Calculated properties

Q: What does optB88-vdW//r2SCAN+rVV10 give for the reaction [C2H3O2]* + HfCp(OMe)3 → OMe* + [C2H3O2]Hf(C5H5)(OMe)2* (HfCp(OMe)3 = (cyclopentadienyl)trimethoxohafnium) at a full inhibitor layer of acetic acid (bound by AcOH → C2H3O2* + ½ H2; 7.6 per nm²), less one molecule per cell, on clean (0001) surface of ruthenium (slab cell with a surface area of 1.57 nm²) (remark: not checked against measurements)?
A: The E(adsorbed products) − E(separated reactants) is -0.17 eV.

Q: What does r2SCAN+rVV10//rev-vdW-DF2 give for the reaction Mo((CH3)3CN)2(CH3NCH2)(N(CH3)2)* → Mo((CH3)3CN)2(N(CH3)2)* + CH3NCH2* on Mo(111) (remark: this method puts whole depositions too far uphill)?
A: The ΔE_rxn (species adsorbed separately) is -1.22 eV.